Computed values

compound	symmetry	method	formation energy referenced to the P-1 phases of HfZrCl8 and HfTiCl8 [meV/atom]
Hf2ZrTiCl16	#1	PBE+D3(BJ)	0.508